According to r2SCAN, tetragonal Fe4Ni5Zn (space group P4/mmm) has an average volume per atom of 11.3 Å^3/atom.
At the r2SCAN+rVV10 level, tetragonal AgGaSnS4 (space group I-4) (temperature: 300) shows a maximum directional lattice thermal conductivity at 300 K from the Boltzmann transport equation with r2SCAN of 4.89 W m⁻¹ K⁻¹, an average lattice thermal conductivity κL at 300 K without isotope scattering (Boltzmann transport equation, r2SCAN) of 3.81 W m⁻¹ K⁻¹, a Γ_4ph/Γ_total of heat-carrying phonons at 300 K (r2SCAN, BTE) of 19.8 %, a phonon MFP at 50% of cumulative κL at 300 K from the Boltzmann transport equation with r2SCAN of 24.2 nm, a lattice thermal conductivity κa at 300 K from r2SCAN BTE calculations of 4.89 W m⁻¹ K⁻¹ and a component of the lattice thermal conductivity tensor along b at 300 K (DFT-r2SCAN, BTE) of 4.89 W m⁻¹ K⁻¹.
At the HSE06 level, Ta3O7F (space group Cmmm) shows a calculated energy band gap of 3.78 eV.
At the Boltzmann equation in PET-MAD, on a structure that the potential relaxed and DFT didn't level, ZnGa2Se4 (space group I-4) (temperature: 300) shows a ratio of coherences' conductivity κC to total lattice thermal conductivity at 300 K (Boltzmann equation, machine-learned force field) of 0.71 %, a 4ph share of the total scattering rate of heat-carrying phonons at 300 K (phonon BTE with an ML potential) of 6.9 %, a Λ50 at 300 K (phonon BTE, MLIP) of 109.7 nm, a BTE-calculated a-axis lattice thermal conductivity κL at T = 300 K using a machine learning potential (MLP) of 7.72 W m⁻¹ K⁻¹, a κph,b (300 K, MLIP + BTE) of 7.72 W m⁻¹ K⁻¹ and a lattice thermal conductivity along the c axis at 300 K (BTE, MLIP) of 9.99 W m⁻¹ K⁻¹.
According to r2SCAN, tetragonal ScTi2Al5 (space group P4/mmm) has a bulk modulus K of 103 GPa.
At the r2SCAN+rVV10 level, orthorhombic Ba2YInSe5 (space group Cmc21) (remark: without LO-TO splitting) shows a highest optical phonon frequency at Γ of 250 cm⁻¹.
According to r2SCAN, the (301) facet of sillenite-type Bi12GeO20 has an E_surf of 0.56 J/m^2.
At the r2SCAN+D4 level, Ac2Ga2Te (space group R-3m) shows a net spin moment of 0.00 μ_B/atom.
According to r2SCAN, cubic Tm6Cu16Al7 (space group Fm-3m) has a rigidity modulus of 64 GPa and an E-modulus of 159 GPa.
At the optB86b-vdW level, orthorhombic SbF3 (space group Ama2) shows a calculated density of 4.64 g/cm³ and an energy above the convex hull of competing phases of -102 meV per atom. In experiments on SbF3 (Ama2), the density is 4.38 g/cm³ (orthorhombic, 298 K).
At the Boltzmann equation in r2SCAN+rVV10 level, orthorhombic Nb2Pd3Se8 (space group Pbam) shows a relative coherence contribution to the lattice thermal conductivity at 300 K (BTE, r2SCAN) of 0.96 %, a max-to-min anisotropy ratio of the phonon thermal conductivity at 300 K from r²SCAN BTE calculations of 8.18, a smallest principal value of the lattice thermal conductivity tensor at 300 K from the Boltzmann transport equation with r²SCAN of 2.52 W m⁻¹ K⁻¹, an average phonon linewidth-to-frequency ratio at 300 K from the Boltzmann transport equation with r2SCAN of 0.65 % and a directionally averaged lattice thermal conductivity κL at 300 K from the r2SCAN phonon BTE of 8.76 W m⁻¹ K⁻¹.
According to r2SCAN, triclinic CaEuTbNbO6 (space group P-1) has an average volume per atom of 13.6 Å^3/atom.
At the r2SCAN+rVV10 level, Pd5ZnAl2 (space group Pbam) shows a rigidity modulus of 71 GPa and an E-modulus of 188 GPa.
According to HSE06, cubic MnSc2O4 (space group Fd-3m) has an average volume per atom of 12.3 Å^3/atom.
According to Boltzmann equation in r2SCAN, tetragonal PbCu2FeSe4 (space group I-42m) has a mean fractional phonon linewidth ⟨Γ/ω⟩ at T = 300 K from r²SCAN of 2.4 %.
At the Boltzmann equation in the hybrid HSE06 level, trigonal MgZn4O5 (space group P3m1) shows a HSE06 Boltzmann-transport lattice thermal conductivity anisotropy (highest/lowest direction) at 300 K of 1.86, a lattice thermal conductivity along the least conductive direction at 300 K (BTE, HSE06) of 21.92 W m⁻¹ K⁻¹, a mean frequency-normalised phonon linewidth at 300 K from HSE06 Boltzmann transport of 0.88 % and a HSE06 lattice thermal conductivity κ_lat at 300 K, averaged over x, y and z of 34.5 W m⁻¹ K⁻¹.